Computed values

formula	theory	remark	structural energy difference relative to the Pca21 form [meV atom⁻¹]
c-hafnium dioxide	LAK	doubtful: it includes the strain energy of another functional's geometry	72.92